Computed values

Compound  System  Theory  Remark  Decadic logarithm of the maximum rate coefficient in s⁻¹ at 300 °C in 100 Pa of N$_2$
gas-phase reaction CHCCHCCO → CHCCCCO + H  -  a collision-limit estimate on r2SCAN-D4//PBE0-D3(BJ) with Lindemann falloff  not checked against measurements  -11.6
gas-phase reaction Co(Me-amd)2 → Co(Me-amd)(CH3) + CH3NCNCH3  Me-amd: N,N'-dimethylacetamidinate  transition-state theory on ωB97M(2)//PBE0-D3(BJ) with Lindemann falloff  the same calculation in ωB97M-V missed its lab check on main-group rates; the saddle lies below the separated products; a ground state's spin is unsure; a bond opens before this saddle, over an unknown barrier  -7.3
gas-phase reaction Pt(CH3)3Cp → Pt(CH3)2Cp + CH3  -  a collision-limit estimate on ωB97M-V//PBE0-D3(BJ) with Lindemann falloff  not checked against measurements  -0.8
gas-phase reaction RuH2(PF3)4 → Ru(PF3)4 + H2  -  a collision-limit estimate on CCSD(T)//PBE0-D3(BJ) with Lindemann falloff  not checked against measurements  1.9
gas-phase reaction cyclo[C(CO)CHCHCHCH] → cyclo[CCHCHCHCH] + CO  -  a collision-limit estimate on r2SCAN-D4//PBE0-D3(BJ) with Lindemann falloff  not checked against measurements; the products need a change of spin  -10.4
gas-phase reaction Al(CH3)Br2 → Al(CH3)Br + Br  -  a collision-limit estimate on CCSD(T)//PBE0-D3(BJ) with Lindemann falloff  not checked against measurements  -22.1